Simulation summary

r2SCAN run on CuNiNb6 (space group I4/mmm), neutral niobium monovacancy (next to 2 Cu, 10 Nb and 2 Ni), simulation box of 32 atoms finished: mean outward shift of the defect site's first shell of neighbours = 0.021 Å, largest shift of a host atom = 0.229 Å
r2SCAN run on B2 InLa, neutral lanthanum-on-indium antisite, simulation box of 32 atoms finished: mean outward shift of the defect site's first shell of neighbours = 0.048 Å, largest shift of a host atom = 0.189 Å
r2SCAN run on hexagonal NbB2, neutral boron monovacancy, simulation box of 24 atoms finished: mean outward shift of the defect site's first shell of neighbours = -0.002 Å, largest shift of a host atom = 0.026 Å
r2SCAN run on InMgF5 (space group C2/c), neutral indium-on-magnesium antisite, simulation box of 28 atoms finished: mean outward shift of the defect site's first shell of neighbours = 0.106 Å, largest shift of a host atom = 0.333 Å